Calculated properties

Compound; Space group; Theory; Volumetric mass density [g cm⁻³]; Energy above the convex hull of competing phases [meV atom⁻¹]; Cohesive energy (E_coh) [eV per atom]; DOS at the Fermi level [per eV per atom]
trigonal Al1 Fe2; P-3m1, no. 164; DFT-r2SCAN; 6.23; -23; 4.53; 0.37